transition-state theory on r2SCAN+rVV10 predicts that the reaction [C4H12NSi]* + Ru(PhEt)(Et-chd) → [C4H12NSi]Ru(PhEt)* + Et-chd (Ru(PhEt)(Et-chd) = (1-ethyl-1,4-cyclohexadiene)(ethylbenzene)ruthenium) at a full inhibitor layer of bis(dimethylamino)dimethylsilane (bound by SiMe2(NMe2)2 + H* → SiC4H12N* + C2H7N; 2.1 per nm²) on a-SiO2 (4.1 OH/nm²) (1.45 nm² supercell, gas pressure 10 Pa) (remark: not checked against measurements; a spectator ligand has slipped on or left its metal; from a constrained structure, not a true saddle; one patch of a glass that a learned potential made; the separated products may be too high; the slab has a lower form; the true top may be higher; with estimated vibrations) has a log10 of the site-normalised net rate (s⁻¹) at 150 °C, parallel reactions not considered of -35.1, a log10 of the site-normalised net rate (s⁻¹) at 250 °C, parallel reactions not considered of -28.8 and a log10 of the site-normalised net rate (s⁻¹) at 350 °C, parallel reactions not considered of -24.6.